1. 1T-titanium diselenide in P-3m1, no. 164, (0001) facet: r2SCAN+rVV10 workfunction 5.54 eV
2. trigonal TaSc2S6 in P-31m, no. 162, (001) facet: r2SCAN+D4 workfunction 6.85 eV
3. orthorhombic WYC2 in Pnma, no. 62, (001) facet: DFT (r2SCAN) workfunction 4.40 eV
4. monoclinic Ga3Mo3Si2As in C2, no. 5, (201) facet: r2SCAN+rVV10 workfunction 4.56 eV
5. hexagonal Mo2Nb3Ge3C in P63/mcm, no. 193, (21-30) facet: DFT (r2SCAN) workfunction 4.57 eV
6. alpha-Zr in P63/mmc, (11-23) surface: DFT (r2SCAN) workfunction 3.29 eV; vs observed: Zr (α, P63/mmc): work function 4.05 eV
7. hexagonal TaTi2CsS6 in P63/mcm, no. 193, (11-20) facet: DFT (r2SCAN) workfunction 4.53 eV
8. rhombohedral Fe6Ta6Ti in R-3m, no. 166, (20-25) facet: DFT (r2SCAN) workfunction 4.21 eV
9. tetragonal AlCo2Ta2Ge in P-4m2, no. 115, (112) facet: DFT (r2SCAN) workfunction 4.37 eV
10. tetragonal Cu3Zr2 in I4/mmm, no. 139, (105) facet: DFT (r2SCAN) workfunction 3.94 eV
11. Ta4SbSe2 in I4/mmm, (001) surface: r2SCAN+D4 workfunction 4.02 eV
12. orthorhombic PdNiMo in Pmmn, no. 59, (031) facet, no spin: DFT (r2SCAN) workfunction 4.88 eV
13. tetragonal Nb4CrS4 in I4/m, no. 87, (110) facet: DFT (r2SCAN) workfunction 3.60 eV
14. cubic Pd2Y in Fd-3m, no. 227, (331) facet: DFT (r2SCAN) workfunction 3.55 eV
15. rhombohedral Al4Cu9Sr in R3c, no. 161, (11-20) facet: DFT (r2SCAN) workfunction 3.55 eV
16. orthorhombic Cu3Li in Pmmn, no. 59, (121) facet: DFT (r2SCAN) workfunction 3.90 eV
17. hexagonal WTaHf3Si3N in P6322, no. 182, (21-30) facet: DFT (r2SCAN) workfunction 4.52 eV
18. tetragonal MoGeSi in P4/nmm, no. 129, (001) facet: DFT (r2SCAN) workfunction 4.57 eV
19. orthorhombic GaNiPr in Pnma, no. 62, (201) facet, no spin: DFT (r2SCAN) workfunction 3.35 eV
20. tetragonal Cu2SrGe2 in I4/mmm, no. 139, (102) facet: DFT (r2SCAN) workfunction 3.24 eV
21. hexagonal Mo3N2 in P63/mmc, no. 194, (10-10) facet: DFT (r2SCAN) workfunction 4.87 eV
22. ScHfOs2 in Fm-3m, (211) surface: DFT (r2SCAN) workfunction 3.79 eV
23. trigonal Au4Hf2N in P-3m1, no. 164, (0001) facet: DFT (r2SCAN) workfunction 4.98 eV
24. rhombohedral ThCaB4C2 in R-3m, no. 166, (0001) facet: DFT (r2SCAN) workfunction 2.48 eV
25. orthorhombic RhRu2Ge3 in P212121, no. 19, (011) facet: DFT (r2SCAN) workfunction 5.04 eV
26. alpha-Sn2Pd, (102) facet: DFT (r2SCAN) workfunction 4.43 eV
27. rhombohedral Co3MnTa2 in R-3m, no. 166, (11-20) facet: DFT (r2SCAN) workfunction 4.37 eV
28. rhombohedral IrRu3Y2 in R-3m, no. 166, (10-17) facet: DFT (r2SCAN) workfunction 3.51 eV
29. ZrNbNi6 in Cmmm, (101) surface, no spin: DFT-PBEsol workfunction 4.62 eV
30. HfTi3S6 in R-3, (11-23) surface: r2SCAN+rVV10 workfunction 4.58 eV
31. tetragonal ZrSi (zirconium monosilicide) in I41/amd, no. 141, (110) facet: DFT (r2SCAN) workfunction 4.10 eV
32. tetragonal NbTa in P42/mmc, no. 131, (111) facet: DFT (r2SCAN) workfunction 3.73 eV